Calculated properties

wurtzite Al0.67Sc0.33N co-doped with Zn on 2.08% of cation sites and O on 2.08% of anion sites, stress-free, one quasi-random Al31Sc16ZnN47O cell, lowest unconstrained path found for polarization reversal in 48 formula units by HSE06 on r2SCAN+rVV10 geometries => theoretical band gap (at the transition state) 3.86 eV
amorphous HfAl2O5 network, reaction Hf-O + H2 → Hf-H + H-O of one molecule with one Hf-O bond, at one 2.11 Å bond picked as typical, with the attacked Hf bonded to 7 O, and the leaving O to 2 Al and 1 Hf at angles of 100° and 101° to the bond by rev-vdW-DF2 on r2SCAN+rVV10 geometries (remark: not checked against measurements; a learned potential made the glass; other bonds change too; the search is unsure in glasses with a metal) => energy of the unreacted molecule adjacent to the bond vs. the isolated molecule and guest-free glass 0.84 eV
the reaction Al(CH3CH(CH2)CH3)2* + RuCl4* → Al(CH3CH(CH2)CH3)2Cl* + RuCl3* on Al/Ru-terminated RuAl(110) by RPBE//rev-vdW-DF2 => activation barrier with respect to the separately adsorbed reactants 1.21 eV
hexagonal La2O3, Y_La–V_O complex, charge 0, on the O site with 6 La at 2.73 Å by DFT-r2SCAN (remark: leaves out electrons in basins with no nucleus) => net Bader charge of one oxygen atom located 3.7 Å from the centre of the defect -1.38 e, ⟨q_Bader⟩ over 2 O atoms at 4.2 Å from the defect centre -1.38 e, net Bader charge of one lanthanum atom located 4.2 Å from the centre of the defect 1.95 e, net Bader charge of one lanthanum atom located 5.1 Å from the centre of the defect 2.08 e, net Bader charge of one oxygen atom located 6.5 Å from the centre of the defect -1.36 e
an N vacancy with added 2 H near the interface of Al2O3 on GaN(0001), 0.9 Å into the GaN from interface 2, the N face, (000-1), of GaN against Al2O3 by DFT-HSE06 (remark: one site in one model; a metastable level; the passivant doesn't stay bonded at the defect; includes a wider rearrangement of the stack; the defect moves or rebonds away from this site; an unsure charge correction; this method missed its lab check) => thermodynamic charge-state transition energy (+5/+4) from the valence band top of GaN 2.31 eV
MoO2Br2* → MoO2Br* + Br* on Mo-precovered, Si-terminated Mo3Si(110) (17.7 Mo/nm²), 1.35 nm² cell by harmonic transition-state theory on rev-vdW-DF2 (remark: this method missed its lab check on clean surfaces' barriers; it may split as it lands; may be too fast, as any rise to the separated fragments isn't counted) => log10 k_fwd (s⁻¹) at 200 °C 11.8, log10 k_fwd (s⁻¹) at 300 °C 11.9, log10 k_fwd (s⁻¹) at 400 °C 12.0
monoclinic ZrO2, Pt_Zr, charge +2, spin 1, about C1 symmetry, nucleus: Pt with 6 O at 1.93 to 1.98 Å, part of the defect, 1.96 Å from the atom with the most spin by PBEsol on HSE06 geometries (remark: transition-metal guests' couplings missed their lab check; a lower, rearranged state exists; the orbital term is left out, and may be large) => b(¹⁹⁵Pt) (A∥ = a_iso + 2b) -61.8 MHz
corundum (Al2O3), Hf_Al–La_Al complex, charge +2, spin 1/2, about C1 symmetry, nucleus: O with 4 Al at 1.83 to 1.97 Å, 2.73 Å from the atom with the most spin by DFT-HSE06 => principal component of A(¹⁷O) with the smallest absolute value 0.66 MHz, principal component of A(¹⁷O) with the second-largest magnitude 0.69 MHz, ¹⁷O HFC principal value Aii (greatest in magnitude) -13.8 MHz, core-polarization contribution to the ¹⁷O isotropic hyperfine coupling constant 3.83 MHz
gaseous P(SMe)3, name: tris(methanethiolato)phosphine by ωB97M-V without VV10//ωB97X-D3(BJ) (remark: not checked against measurements) => isotropic static electronic polarizability 19.6 Å³
O interstitial in an amorphous Ga-Zn mixed oxide (Ga:Zn = 2:1 by moles of metal), at a site where it rests at charge 0 as a peroxide ion, with O bonded to Ga at 1.96 Å, Zn at 2.02 Å, and O bonded to Zn at 1.98 Å, Ga at 1.98 Å by HISS (remark: a learned potential made the glass; not checked against measurements, and a related check on crystals missed; one site in one model; includes a lasting rearrangement of the glass) => (2-/0) transition level below the conduction band 2.02 eV, (2-/0) transition level above the valence band 2.06 eV
monoclinic HfO2 (space group P21/c), Sn on Hf's site next to Sn on Hf's site, charge -1, spin 1/2, about C1 symmetry, nucleus: Sn with 6 O at 2.03 to 2.21 Å, part of the defect, 4.0 Å from the atom with the most spin by r2SCAN on HSE06 geometries (remark: this charge is never the stable one) => atomic spin population (Voronoi partitioning) 0.015 electrons
(01-12)-oriented InF3 surface, ligand transfer F* + HCOOH → HCOO* + HF, which hands HCOO to a top In atom (originally bonded to 6 F), 1.17 nm² cell by RPBE//r2SCAN+rVV10 (remark: not checked against measurements) => ΔE_ads before reaction (negative if bound) -0.58 eV, energy of reaction from the isolated reactants to the adsorbed products, without desorption 0.38 eV, overall reaction energy for the lowest-energy surface structure found, separated reactants to separated products -0.30 eV